Simulation summary

TASK gives CuHg2BS4 in I-4, #82 a calculated energy difference ΔEg between the smallest direct and fundamental band gaps in TASK of 0.00 eV. TASK predicts that Zr3MoN6 in Cmc21, #36 has a calculated energy difference ΔEg between the smallest direct and fundamental band gaps in TASK of 0.21 eV. TASK predicts that Sr2CuO2Cl in R-3m, #166 has a calculated energy difference ΔEg between the smallest direct and fundamental band gaps in TASK of 0.00 eV. TASK gives Mg2In2S5 in P-3m1, #164 a calculated energy difference ΔEg between the smallest direct and fundamental band gaps in TASK of 0.00 eV.